DFT results

Crystal & Symmetry & Theory & Number of electrons in occupied 2p states per N atom & DOS-weighted average of E − E$_{VBM}$ over occupied N 2p states [eV] & Number of electrons in occupied 2p states per F atom & DOS-weighted average of E − E$_{VBM}$ over occupied F 2p states [eV] \\
\hline
C$_8$H$_8$FNO$_2$ & P2$_1$/c & r2SCAN+rVV10 & 3.9 & -6.85 & 5.2 & -5.56 \\